First-principles data

With r2SCAN meta-GGA, we obtain for a P substitutional on Te (PTe) in Sn₂AsTe (R3̄m) (1/7 substitution) a length of lattice vector a of 4.204 Å, a lattice constant c of 21.03 Å, an average distance from the dopant site to its 6 nearest neighbors of 2.880 Å and a ΔV/V (per-atom volumes) of -2.533 %.

With r2SCAN meta-GGA, we obtain for Co substituting for Al (site 3 of 3) in TiAl2 (Cmmm) (1 in 24) a length of lattice vector a of 3.892 Å, a b-axis length of 12.02 Å, a lattice constant c of 3.986 Å, an average distance from the dopant site to its 12 nearest neighbors of 2.750 Å and a ΔV/V (per-atom volumes) of -1.139 %.

With r2SCAN meta-GGA, we obtain for a Ni substitutional on Rh (NiRh) (7-fold site) in Nb₄Rh₅As₅ (C2) (1/10 substitution) a length of lattice vector a of 13.13 Å, a b-axis length of 5.938 Å, a lattice constant c of 9.266 Å, an average distance from the dopant site to its 7 nearest neighbors of 2.467 Å and a ΔV/V (per-atom volumes) of -1.180 %.

With r2SCAN meta-GGA, we obtain for MgAu₆In (P6̄m2) a length of lattice vector a of 5.837 Å and a lattice constant c of 4.839 Å.

With r2SCAN+rVV10, we obtain for SnBiSe (P3m1) a length of lattice vector a of 4.312 Å, a lattice constant c of 11.25 Å, a D_calc of 7.455 g cm⁻³, a mean nearest-neighbour distance of 2.902 Å and a mean layer spacing of 11.25 Å.

Calculations on RbWCl6 (R-3m) with r2SCAN meta-GGA yield a length of lattice vector a of 9.522 Å, a lattice constant c of 8.589 Å, a D_calc of 3.561 g cm⁻³, a mean nearest-neighbour distance of 2.476 Å and an average nearest-neighbor distance around W (CN = 6) of 2.329 Å.

Calculations on CuCoS₂ (R3̄m) with r2SCAN meta-GGA yield a length of lattice vector a of 3.354 Å, a lattice constant c of 19.75 Å, a D_calc of 4.830 g cm⁻³, a mean nearest-neighbour distance of 2.169 Å and an average nearest-neighbor distance around Cu (CN = 2) of 2.141 Å.

Calculations on an Y substitutional on Rh (YRh) in A15 Cr₃Rh (25% Y-doped) with r2SCAN meta-GGA yield a length of lattice vector a of 4.700 Å, an average distance from the dopant site to its 12 nearest neighbors of 2.800 Å and a ΔV/V (per-atom volumes) of 7.138 %.